DFT results

Ge(111) with one H on every top Ge atom after H→I exchange of 0.8 per nm², cell area 1.25 nm² by r²SCAN+rVV10 (remark: from a provisional projection) -> mean ICOHP of the intact back bonds to Ge before the modification (surface Ge bonded to 1 I of the added atoms) -5.29 eV, mean ICOHP of the intact back bonds to Ge after the modification (surface Ge bonded to 1 I of the added atoms) -5.26 eV